First-principles data

crystal	system	theory	remark	(+1/-1) charge transition level above the VBM of amorphous Si3N4 [eV]
an N vacancy with added O near the interface of SiO2 on Si3N4	0.7 Å into the amorphous Si3N4 from interface 1	DFT-HSE06	one site in one model; this method missed its lab check	3.28